First-principles data

Within DFT (PBEsol), the band of the symmetric Mo-N stretch of NH2 bonded to two Mo (one mode per cell) at the reacting site after the step NH3 → NH2* + H* (NH3 dissociates at a bond to H) on Mo(110), with half a layer of O in threefold hollows (2×1) (1.1 nm² cell) (remark: the product may have lower forms) is found to have an average bond length for the stretching mode of 2.148 Å.

The band of the symmetric N-H stretch of hydrogen-bonded NH2 bonded to Si (one mode per cell) at the reacting site after the step N-H* + SiMe3(NMe2) → N-SiMe3* + HNMe2 on (10-10) surface of β-Si3N4 bearing 4.5 NH2 and 4.5 NH per square nanometer (slab model with a cell area of 1.3 nm²) was studied in r2SCAN+rVV10 (remark: the product may have lower forms), where its average bond length for the stretching mode equals 1.017 Å, its Cartesian interatomic force constant along the bond equals 39.3 eV/Å² and its length of the H···N hydrogen bond equals 2.14 Å.